Calculated properties

Task: estimate the HSE result for Ni on Si's site near the interface of pseudomorphic Si0.75Ge0.25 on Si(001) (2.1 Å from the interface 1 plane, in Si₀.₇₅Ge₀.₂₅, coordinated to 4 Si) (remark: one site in one model; one charge is only metastable).
Answer: vertical transition level relative to the valence band maximum of Si₀.₇₅Ge₀.₂₅, q = +1 → 0 -0.08 eV, reorganisation energy released in charge state 0 after vertical charge transition from +1 0.10 eV and ΔQ (+1/0) 1.7 amu^½ Å

Task: estimate the HSE result for O interstitial near the interface of SiO₂ and Si₀.₇₅Ge₀.₂₅(001) strained to Si (1.9 Å into amorphous SiO₂ from interface 1, bonded to 1 Ge + 2 Si at charge +1 and to 2 Si at charge -2) (remark: one site in one model; one charge is only metastable; its depth differs with its charge; this method missed its lab check; includes rebonding).
Answer: vertical transition level relative to the valence band maximum of Si₀.₇₅Ge₀.₂₅, q = +1 → 0 0.13 eV, reorganisation energy released in charge state 0 after vertical charge transition from +1 1.70 eV and ΔQ (+1/0) 14.0 amu^½ Å